We ran HSE06-D3(BJ)//r2SCAN+rVV10 on the reaction O-[C6H12BO2]* + Hf(NMe2)4 → O-Hf(NMe2)3* + [C6H12BO2]NMe2 (Hf(NMe2)4 = tetrakis(dimethylamido)hafnium) at a full inhibitor layer of pinacolborane (bound by HBpin + H* → BC6H12O2* + H2; 3.3 per nm²) on amorphous HfO2 film surface with an areal OH density of 6.7/nm² (cell footprint 1.19 nm²) (remark: not checked against measurements; from a constrained structure, not a true saddle; one patch of a glass that a learned potential made) and found that its TS energy relative to separated reactants is 6.29 eV and its transition-state energy relative to the adsorbed state is 6.98 eV.

We ran rev-vdW-DF2//r2SCAN+rVV10 on the reaction HfCl4 → HfCl3* + Cl* at a full inhibitor layer of butyltrihydroxysilane (bound by Si(nBu)(OH)3 → SiC4H11O3* + ½ H2; 5.1 per nm²), less one molecule per cell, on bare Ru(0001) (1.57 nm² cell) (remark: not checked against measurements; the reference layer relaxed to a lower form; the top may be a constrained point on the way into the layer) and found that its TS energy relative to separated reactants is 0.59 eV and its TS energy on the inhibited surface relative to that on the uninhibited surface, each at its best site is 2.91 eV.

When the reaction Hf(NMe2)4 → Hf(NMe2)3* + NMe2* (Hf(NMe2)4 = tetrakis(dimethylamido)hafnium) at a full inhibitor layer of butanethiol (bound by BuSH → C4H9S* + ½ H2; 5.3 per nm²), less one molecule per cell, on (2×1)-O/W(110) with 1/2 ML of O at 3-fold sites (cell footprint 1.70 nm²) is calculated with r2SCAN+rVV10 (remark: not checked against measurements; from a constrained structure, not a true saddle; the reference layer relaxed to a lower form), the TS energy relative to separated reactants is 2.17 eV and the transition-state energy relative to the adsorbed state is 2.83 eV.

We ran optB88-vdW//r2SCAN+rVV10 on the reaction [C6H6N]* + Mo(cht)(CO)3 → [C6H6N]Mo(cht)(CO)2* + CO (Mo(cht)(CO)3 = tricarbonyl(cycloheptatriene)molybdenum) at a full inhibitor layer of aniline (bound by aniline → C6H6N* + ½ H2; 4.5 per nm²) on clean TiN(100) surface (cell footprint 1.78 nm²) (remark: not checked against measurements; from a constrained structure, not a true saddle) and found that its TS energy relative to separated reactants is 4.64 eV and its transition-state energy relative to the adsorbed state is 5.28 eV.

When the reaction Ru(tmm)(CO)3 → Ru(tmm)(CO)2* + CO* (Ru(tmm)(CO)3 = tricarbonyl(trimethylenemethane)ruthenium) at a full inhibitor layer of aniline (bound by aniline → C6H6N* + ½ H2; 3.9 per nm²), less one molecule per cell, on Cu(100) (clean surface) (cell footprint 1.01 nm²) is calculated with rev-vdW-DF2//r2SCAN+rVV10 (remark: not checked against measurements; the inhibitors move aside, over an unknown barrier; the top may be a constrained point on the way into the layer), the TS energy relative to separated reactants is 0.01 eV and the TS energy on the inhibited surface relative to that on the uninhibited surface, each at its best site is 0.51 eV.